crystal & symmetry & experiment & functional & result \\
\hline
CaLaAu2Zn2 & P-3m1 & - & r2SCAN meta-GGA & free-carrier plasma energy without interband screening 4.71 eV; minimum unscreened plasma energy over polarizations 3.77 eV; lowest plasmon energy 3.90 eV; width of the transparency window above the plasmon 0.00 eV; negative of the ratio of the real to the imaginary part of the permittivity at 633 nm 0.74; solar energy absorption of an opaque layer 33 % \\
La2NiCu5 & Cmcm & - & r2SCAN meta-GGA & free-carrier plasma energy without interband screening 3.38 eV; minimum unscreened plasma energy over polarizations 2.22 eV; lowest plasmon energy 11.92 eV; negative of the ratio of the real to the imaginary part of the permittivity at 633 nm 0.38; solar energy absorption of an opaque layer 36 %; T_vis of a 10 nm film 27 % \\
Sc2Mg2Ti & I4/mmm & - & r2SCAN meta-GGA & free-carrier plasma energy without interband screening 2.58 eV; minimum unscreened plasma energy over polarizations 1.86 eV; lowest plasmon energy 12.95 eV; negative of the ratio of the real to the imaginary part of the permittivity at 633 nm 0.37; solar energy absorption of an opaque layer 37 %; T_vis of a 10 nm film 23 % \\
Ca5Zn4Sn & P4/mmm & - & r2SCAN meta-GGA & free-carrier plasma energy without interband screening 5.49 eV; minimum unscreened plasma energy over polarizations 4.46 eV; lowest plasmon energy 11.72 eV; negative of the ratio of the real to the imaginary part of the permittivity at 633 nm 0.51; solar energy absorption of an opaque layer 31 %; T_vis of a 10 nm film 38 % \\
CaLaPd2In4 & Amm2 & - & r2SCAN meta-GGA & free-carrier plasma energy without interband screening 3.60 eV; minimum unscreened plasma energy over polarizations 3.49 eV; lowest plasmon energy 11.89 eV; negative of the ratio of the real to the imaginary part of the permittivity at 633 nm 0.01; solar energy absorption of an opaque layer 41 %; T_vis of a 10 nm film 23 % \\
ScCd3 & P6_3/mmc & - & r2SCAN meta-GGA & free-carrier plasma energy without interband screening 4.48 eV; lowest plasmon energy 9.59 eV; negative of the ratio of the real to the imaginary part of the permittivity at 633 nm 0.36; solar energy absorption of an opaque layer 38 %; T_vis of a 10 nm film 31 %; width of the photon-energy range with hyperbolic dispersion 0.00 eV \\
LuPdZn & P-62m & - & r2SCAN meta-GGA & free-carrier plasma energy without interband screening 3.99 eV; minimum unscreened plasma energy over polarizations 3.47 eV; lowest plasmon energy 13.23 eV; negative of the ratio of the real to the imaginary part of the permittivity at 633 nm 0.80; solar energy absorption of an opaque layer 33 %; T_vis of a 10 nm film 40 % \\
NiCuZn & I4mm & - & r2SCAN meta-GGA & free-carrier plasma energy without interband screening 6.42 eV; minimum unscreened plasma energy over polarizations 6.09 eV; lowest plasmon energy 11.49 eV; negative of the ratio of the real to the imaginary part of the permittivity at 633 nm 0.50; solar energy absorption of an opaque layer 33 %; T_vis of a 10 nm film 28 % \\
ScNi2Ge2Si & I4/mmm & - & r2SCAN meta-GGA & free-carrier plasma energy without interband screening 4.48 eV; minimum unscreened plasma energy over polarizations 3.74 eV; lowest plasmon energy 17.44 eV; solar energy absorption of an opaque layer 43 %; T_vis of a 10 nm film 24 %; width of the photon-energy range with hyperbolic dispersion 0.00 eV \\
InGaBi & P2_1/m & - & r2SCAN+rVV10 & free-carrier plasma energy without interband screening 6.95 eV; minimum unscreened plasma energy over polarizations 6.53 eV; lowest plasmon energy 12.76 eV; negative of the ratio of the real to the imaginary part of the permittivity at 633 nm 0.77; solar energy absorption of an opaque layer 20 %; T_vis of a 10 nm film 11 % \\
Rb2ScSe3 & Cmcm & - & r2SCAN+rVV10 & free-carrier plasma energy without interband screening 3.02 eV; minimum unscreened plasma energy over polarizations 0.01 eV; lowest plasmon energy 2.46 eV; interband threshold energy Eib 2.97 eV; width of the transparency window above the plasmon 0.51 eV; solar energy absorption of an opaque layer 67 % \\
Fe2TaGe & Fm-3m & - & r2SCAN meta-GGA & free-carrier plasma energy without interband screening 3.71 eV; lowest plasmon energy 21.12 eV; solar energy absorption of an opaque layer 49 %; T_vis of a 10 nm film 22 %; average interband ε₂ between 800 and 2500 nm 19 \\
Tl4Br3F2 & C2/m & - & r2SCAN+rVV10 & free-carrier plasma energy without interband screening 1.71 eV; minimum unscreened plasma energy over polarizations 0.63 eV; lowest plasmon energy 9.95 eV; solar energy absorption of an opaque layer 79 %; T_vis of a 10 nm film 84 %; width of the photon-energy range with hyperbolic dispersion 0.27 eV \\
CaMg3 & P6_3/mmc & - & r2SCAN meta-GGA & free-carrier plasma energy without interband screening 5.04 eV; minimum unscreened plasma energy over polarizations 4.58 eV; lowest plasmon energy 10.26 eV; negative of the ratio of the real to the imaginary part of the permittivity at 633 nm 2.1; solar energy absorption of an opaque layer 17 %; T_vis of a 10 nm film 40 % \\
rutile RuO2 & - & plasma energy = 5.22 eV (Drude term of Drude-Lorentz fit, bulk) & r2SCAN meta-GGA & free-carrier plasma energy without interband screening 2.82 eV; lowest plasmon energy 10.51 eV; negative of the ratio of the real to the imaginary part of the permittivity at 633 nm 0.07; solar energy absorption of an opaque layer 57 %; T_vis of a 10 nm film 54 %; width of the photon-energy range with hyperbolic dispersion 0.00 eV \\
TmNi2Al3 & P6/mmm & - & r2SCAN meta-GGA & free-carrier plasma energy without interband screening 4.17 eV; minimum unscreened plasma energy over polarizations 3.75 eV; lowest plasmon energy 15.89 eV; negative of the ratio of the real to the imaginary part of the permittivity at 633 nm 0.04; solar energy absorption of an opaque layer 39 %; T_vis of a 10 nm film 32 % \\
PdPt6Al & P4/mmm & - & r2SCAN meta-GGA & free-carrier plasma energy without interband screening 5.50 eV; minimum unscreened plasma energy over polarizations 5.12 eV; negative of the ratio of the real to the imaginary part of the permittivity at 633 nm 0.66; solar energy absorption of an opaque layer 27 %; T_vis of a 10 nm film 19 %; width of the photon-energy range with hyperbolic dispersion 0.00 eV \\
Sr2PtCu3As4 & P-4m2 & - & r2SCAN meta-GGA & free-carrier plasma energy without interband screening 4.42 eV; minimum unscreened plasma energy over polarizations 2.96 eV; lowest plasmon energy 14.75 eV; negative of the ratio of the real to the imaginary part of the permittivity at 633 nm 0.18; solar energy absorption of an opaque layer 43 %; T_vis of a 10 nm film 53 % \\
Yb2InGe2 & P4/mbm & - & r2SCAN meta-GGA & free-carrier plasma energy without interband screening 2.80 eV; minimum unscreened plasma energy over polarizations 2.52 eV; lowest plasmon energy 13.59 eV; solar energy absorption of an opaque layer 45 %; T_vis of a 10 nm film 23 %; width of the photon-energy range with hyperbolic dispersion 0.00 eV \\
Ta4RuC2 & Cmcm & - & r2SCAN meta-GGA & free-carrier plasma energy without interband screening 3.87 eV; minimum unscreened plasma energy over polarizations 3.17 eV; lowest plasmon energy 22.40 eV; solar energy absorption of an opaque layer 43 %; T_vis of a 10 nm film 19 %; width of the photon-energy range with hyperbolic dispersion 0.00 eV \\
Ba2Mo2N5 & C2/m & - & r2SCAN meta-GGA & free-carrier plasma energy without interband screening 1.64 eV; minimum unscreened plasma energy over polarizations 0.18 eV; lowest plasmon energy 0.96 eV; interband threshold energy Eib 1.40 eV; width of the transparency window above the plasmon 0.44 eV; solar energy absorption of an opaque layer 71 % \\
Zr4C3N & R-3m & - & r2SCAN meta-GGA & free-carrier plasma energy without interband screening 4.37 eV; minimum unscreened plasma energy over polarizations 3.22 eV; lowest plasmon energy 15.97 eV; interband threshold energy Eib 0.32 eV; solar energy absorption of an opaque layer 56 %; T_vis of a 10 nm film 39 % \\
ScMg3Zr2 & C2/m & - & r2SCAN meta-GGA & free-carrier plasma energy without interband screening 2.70 eV; minimum unscreened plasma energy over polarizations 2.29 eV; lowest plasmon energy 13.07 eV; negative of the ratio of the real to the imaginary part of the permittivity at 633 nm 0.35; solar energy absorption of an opaque layer 35 %; T_vis of a 10 nm film 22 % \\
La3Pd9PtB2 & P-3m1 & - & r2SCAN meta-GGA & free-carrier plasma energy without interband screening 2.72 eV; minimum unscreened plasma energy over polarizations 2.54 eV; lowest plasmon energy 9.55 eV; negative of the ratio of the real to the imaginary part of the permittivity at 633 nm 0.03; solar energy absorption of an opaque layer 46 %; T_vis of a 10 nm film 28 % \\